crystal & system & theory & remark & free-surface segregation energy from a substitutional site in bulk Cu (negative if bound) (solute at its most stable site on either fracture surface) [eV] \\
\hline
Ru at the Σ11 (113)[1-10] symmetric tilt grain boundary in fcc Cu & one solute atom per 0.85 nm² & r2SCAN meta-GGA & not checked against measurements & 0.02 \\